First-principles data

ZnSnO3 (amorphous), reaction Zn-O + NH3 → Zn-NH2 + H-O of one molecule with one Zn-O bond, at one 1.92 Å bond picked for a low transition state, with the attacked Zn bonded to 4 O, and the leaving O to 2 Zn and 1 Sn at angles of 123° and 125° to the bond, in the product by r2SCAN+rVV10 (remark: a learned potential made the glass; other bonds change too; the attacked bond doesn't fully break) → distance from the attacked Zn to the leaving O 2.04 Å, distance from the attacked Zn to the molecule's N 2.06 Å, distance from the molecule's N to the transferred H 3.16 Å, distance from the leaving O to the transferred H 0.97 Å